First-principles data

Formula; System; Theory; Remark; Result
O vacancy near the interface of a SiO2 layer on the polar faces of GaN; 6.1 Å into the amorphous SiO2 from interface 1, the Ga face, (0001), of GaN against SiO2, total charge 0, reaction: Si-Si + H2 → Si-H + H-Si; r2SCAN+rVV10; "one path at one site in one model; may include a change elsewhere in the stack; not checked against measurements"; "forward reaction barrier 2.01 eV; reverse barrier 3.75 eV; reaction energy ΔE_r (E_FS − E_IS) -1.73 eV"
an In dangling bond (backed by two As and two O) near the interface of Al2O3 on In-terminated InAs(001); 1.0 Å into the InAs from interface 1, the upper cation-terminated (001) face of InAs against Al2O3, total charge +1, reaction: In-H + H in a bond of the channel → bare In + H2; r2SCAN; "one path at one site in one model; the bonds that change differ from those named; may include a change elsewhere in the stack; not checked against measurements"; "forward reaction barrier 0.58 eV; reverse barrier 1.60 eV; reaction energy ΔE_r (E_FS − E_IS) -1.01 eV"
regular Si-Si bond near the SiO2/Si(001) interface (model 3); 1.6 Å into the Si from interface 1, total charge 0, reaction: Si-Si + NH3 → Si-NH2 + H-Si; HSE06; "one path at one site in one model; not checked against measurements"; "forward reaction barrier 2.80 eV; reverse barrier 1.68 eV; reaction energy ΔE_r (E_FS − E_IS) 1.12 eV"
undercoordinated Ge atom (three bonds to Si, one dangling bond) near the boundary between SiO2 and the (001) surface of relaxed Si0.75Ge0.25; 0.5 Å into the Si0.75Ge0.25 from interface 2, total charge +1, reaction: Ge-H + H on an anion → bare Ge + H2; r2SCAN; "one path at one site in one model; may include a change elsewhere in the stack; the same calculation in HSE06 missed its lab check"; "forward reaction barrier 0.52 eV; reverse barrier 0.23 eV; reaction energy ΔE_r (E_FS − E_IS) 0.30 eV"
near-interface trivalent germanium (two Ge back bonds, one O back bond), GeO2 on Ge(001); 0.9 Å into the Ge from interface 1, total charge 0, reaction: Ge• + HF → Ge-F + H; r2SCAN+rVV10; "one path at one site in one model; a route with other bond changes is lower; an end point may not be fully relaxed; more than one step, with one saddle converged; the path dips below its start; not checked against measurements"; forward reaction barrier 1.55 eV
Si•(Si₂Ge) dangling bond near the HfO2/SiO2/Si0.75Ge0.25(001) interface with the Si0.75Ge0.25 held to the Si in-plane lattice; 0.4 Å into the Si0.75Ge0.25 from interface 1, the upper (001) face of Si0.75Ge0.25 against SiO2, total charge 0, reaction: Si• + NH3 → Si-NH2 + H; RPBE; "one path at one site in one model; the bonds that change differ from those named; the released atom ends up bonded, not free; not checked against measurements"; forward reaction barrier 1.51 eV
near-interface trivalent silicon (two Si back bonds, one O back bond), Al2O3 on Si(001); 0.6 Å into the Si from interface 2, the lower (001) face of Si against Al2O3, total charge 0, reaction: Si-H → bare Si + H on a nearby anion; r2SCAN; "one path at one site in one model; the same calculation in HSE06 missed its lab check"; "forward reaction barrier 2.08 eV; reverse barrier 0.30 eV; reaction energy ΔE_r (E_FS − E_IS) 1.78 eV"
an O vacancy near the interface of amorphous HfO2 on amorphous InGaZnO4; 6.7 Å into the amorphous InGaZnO4 from interface 2, total charge +1, reaction: H in the O vacancy → the vacancy + H on a nearby anion; r2SCAN; "one path at one site in one model; a route with other bond changes is lower; not checked against measurements"; "forward reaction barrier 1.48 eV; reverse barrier 0.84 eV"
As_2O≡Ga• defect near the interface of Al2O3 on cation-ended In0.5Ga0.5As(001); 0.5 Å into the In0.5Ga0.5As from interface 2, the lower cation-terminated (001) face of In0.5Ga0.5As against Al2O3, total charge 0, reaction: Ga• + H2S → Ga-SH + H; r2SCAN; "one path at one site in one model; the released atom ends up bonded, not free; not checked against measurements"; forward reaction barrier 0.91 eV
O vacancy in the near-interface region of the SiO2/4H-SiC stack with polar interfaces, model 4; 3.3 Å into the amorphous SiO2 from interface 1, the Si face, (0001), of 4H-SiC against SiO2, total charge 0, reaction: Si-Si + a free H atom → Si• + H-Si, or a bridge of H; HSE06; "one path at one site in one model; may include a change elsewhere in the stack; the start is hardly a minimum; not checked against measurements"; "forward reaction barrier 0.02 eV; reaction energy ΔE_r (E_FS − E_IS) -2.24 eV"
V_O near the a-Al2O3/a-SiO2 interface; 2.1 Å into the amorphous Al2O3 from interface 1, total charge +2, reaction: H in the O vacancy + H on a nearby anion → the vacancy + H2; r2SCAN; "one path at one site in one model; an end point may not be fully relaxed; may include a change elsewhere in the stack; the reactants have a lower arrangement; not checked against measurements"; "forward reaction barrier 0.99 eV; reaction energy ΔE_r (E_FS − E_IS) -0.07 eV"
a Ga dangling bond (backed by three N) near the interface of HfO2 on GaN(0001); 0.7 Å into the GaN from interface 1, the Ga face, (0001), of GaN against HfO2, total charge 0, reaction: Ga• + HF → Ga-F + H; r2SCAN; "one path at one site in one model; the released atom ends up bonded, not free; not checked against measurements"; forward reaction barrier 0.72 eV
an O vacancy near the interface of amorphous SiO2 on β-Ga2O3(-201); 6.1 Å into the β-Ga2O3 from interface 1, total charge +2, reaction: H in the O vacancy + H on a nearby anion → the vacancy + H2; HSE06; "one path at one site in one model; not checked against measurements"; "forward reaction barrier 1.14 eV; reverse barrier 0.47 eV; reaction energy ΔE_r (E_FS − E_IS) 0.67 eV"
single oxygen vacancy near the interface between (100)-oriented orthorhombic Hf0.5Zr0.5O2 and the amorphous Al2O3 beneath it; 5.9 Å into the orthorhombic Hf0.5Zr0.5O2 from interface 1, total charge 0, reaction: among the atoms of the O vacancy + H2, a step that breaks Zr-H and Hf-H and forms Hf-H; RPBE; "one path at one site in one model; a more direct path may be much lower; the start was held apart, and is no minimum; a doubtful saddle; no saddle lies above both ends; not checked against measurements"; forward reaction barrier 0.00 eV
ordinary O atom close to the interface between amorphous Al2O3 and the underlying SnO(001); 2.7 Å into the amorphous Al2O3 from interface 1, total charge +1, reaction: O-H → H on another O, sought towards the channel's middle; HISS; "one path at one site in one model; not checked against measurements"; "forward reaction barrier 0.86 eV; reverse barrier 2.33 eV; reaction energy ΔE_r (E_FS − E_IS) -1.47 eV"
interface of SiO2 on Si0.5Ge0.5(001) (strained to match Si) with a nearby Si dangling bond whose three back bonds go to Ge, O and Si; 0.7 Å into the Si0.5Ge0.5 from interface 2, total charge 0, reaction: Si-H → bare Si + H on a nearby anion; HSE06; "one path at one site in one model; this method missed its lab check"; "forward reaction barrier 3.21 eV; reverse barrier 0.66 eV; reaction energy ΔE_r (E_FS − E_IS) 2.55 eV"
an O vacancy near the interface of SiO2 on the polar faces of Al0.25Ga0.75N; 1.1 Å into the amorphous SiO2 from interface 2, the N face, (000-1), of Al0.25Ga0.75N against SiO2, total charge 0, reaction: Si-Si + a free H atom → Si• + H-Si, or a bridge of H; HISS; "one path at one site in one model; not checked against measurements"; "forward reaction barrier 0.91 eV; reverse barrier 2.01 eV; reaction energy ΔE_r (E_FS − E_IS) -1.10 eV"
Si dangling bond back-bonded to three Si atoms near the HfO2/Si(001) interface; 0.6 Å into the Si from interface 1, the upper (001) face of Si against HfO2, total charge 0, reaction: Si-H + H′2 → Si-H′ + HH′; HISS; "one path at one site in one model; an end point may not be fully relaxed; more than one step, with one saddle converged; the same calculation in HSE06 missed its lab check"; "forward reaction barrier 2.45 eV; reverse barrier 2.35 eV"
V_O defect in the interface region of Si4O5N2 on Si(001); 0.3 Å into the amorphous Si4O5N2 from interface 1, total charge 0, reaction: Si-Si + H2S → Si-SH + H-Si; HISS; "one path at one site in one model; not checked against measurements"; "forward reaction barrier 2.43 eV; reverse barrier 2.69 eV; reaction energy ΔE_r (E_FS − E_IS) -0.26 eV"
N vacancy near the interface of a Si3N4 layer on the polar faces of Al0.25Ga0.75N; 1.4 Å into the amorphous Si3N4 from interface 2, the N face, (000-1), of Al0.25Ga0.75N against Si3N4, total charge +1, reaction: the N vacancy + H2 → 2 H on its cations; HSE06; "one path at one site in one model; the bonds that change differ from those named; the reactants have a lower arrangement; not checked against measurements"; "forward reaction barrier 0.80 eV; reaction energy ΔE_r (E_FS − E_IS) -0.37 eV"
V_S near the interface of amorphous Al2O3 deposited on monolayer MoS2; 1.5 Å into the monolayer MoS2 from interface 2, total charge +1, reaction: H in the S vacancy → the vacancy + H on a nearby anion; r2SCAN+rVV10; "one path at one site in one model; not checked against measurements"; "forward reaction barrier 1.59 eV; reverse barrier 2.82 eV; reaction energy ΔE_r (E_FS − E_IS) -1.23 eV"
V_O near the a-HfO2/a-SiO2 interface; 1.3 Å into the amorphous HfO2 from interface 2, total charge 0, reaction: the O vacancy + H2 → 2 H on its cations; HISS; "one path at one site in one model; not checked against measurements"; "forward reaction barrier 0.22 eV; reverse barrier 2.59 eV; reaction energy ΔE_r (E_FS − E_IS) -2.37 eV"
Ge dangling bond back-bonded to three Ge atoms near the HfO2/Ge(001) interface; 0.6 Å into the Ge from interface 1, the upper (001) face of Ge against HfO2, total charge 0, reaction: Ge• + HCl → Ge-Cl + H; RPBE; "one path at one site in one model; the released atom ends up bonded, not free; an end point may not be fully relaxed; more than one step, with one saddle converged; the path dips below its start; not checked against measurements"; forward reaction barrier 0.60 eV
single O vacancy in the near-interface region of an amorphous Al2O3/(-201)-oriented β-Ga2O3 structure; 1.4 Å into the amorphous Al2O3 from interface 1, total charge +2, reaction: H in the O vacancy + H on a nearby anion → the vacancy + H2; r2SCAN; "one path at one site in one model; not checked against measurements"; "forward reaction barrier 1.17 eV; reverse barrier 0.56 eV; reaction energy ΔE_r (E_FS − E_IS) 0.61 eV"